ordered Bi2Sn0.5Si0.5O5 (Cm, No. 8) / r2SCAN (remark: doubtful: the cell and its end members may not have kept one structure) / enthalpy of mixing ΔH_mix from the Cmc21 end members Bi2SnO5 and Bi2SiO5 5.949 meV/atom